{"compound": "HfO2/SiO2 bilayer on (110) silicon", "system": "O atom (bonded to 3 Hf at 1.98 to 2.15 Å; 4.3 Å into the amorphous HfO2 from the SiO2/HfO2 interface nearest the channel's upper face) in a stack", "method": "hybrid DFT (HSE06)", "remark": "one small model of the interface", "IAO partial charge on O in the ground state [e]": -0.74}
{"compound": "SiO2/Si(110) system with nitrogen incorporation", "system": "O atom (bonded to 2 Si at 1.61 to 1.64 Å with an angle of 161°; 3.1 Å from the defect's centre; 0.7 Å into the amorphous SiO2 from the interface) at a Si dangling bond (backed by three Si, a centre of the Pb family) (charge 0; spin moment 1 μB; 0.8 Å into the Si from the interface) in a stack", "method": "hybrid DFT (HSE06)", "remark": "one small model of the interface", "IAO partial charge on O in the ground state [e]": -0.90}
{"compound": "amorphous SiO2 with a monoclinic HfO2(001) overlayer", "system": "O atom (bonded to 1 H at 0.96 Å, 1 Si at 1.83 Å and 1 Hf at 2.19 Å; bonded to the added H; 0.7 Å into the amorphous SiO2 from the interface) at interstitial H (charge +1; 1.5 Å into the amorphous SiO2 from the interface) in a stack", "method": "hybrid DFT (HSE06)", "remark": "one small model of the interface", "IAO partial charge on O in the ground state [e]": -0.78}